When a germanium substitutional on zirconium next to an aluminum substitutional on zirconium in monoclinic zirconia is calculated with HSE06 (remark: the host may rearrange around Al_Zr–Ge_Zr(+1); the host may rearrange around Al_Zr–Ge_Zr(+2)), the charge-state transition level (2+/+) referenced to the VBM is 0.40 eV and the charge-state transition level (2+/+) under the CBM is 4.81 eV.
We ran HSE06 on a vacancy on the oxygen sublattice in SrAu₂O₄ (I4₁/a) and found that its charge-state transition level (0/-) referenced to the VBM is 2.37 eV, its charge-state transition level (0/-) under the CBM is 0.89 eV, its charge-state transition level (-/2-) referenced to the VBM is 3.07 eV and its charge-state transition level (-/2-) under the CBM is 0.19 eV.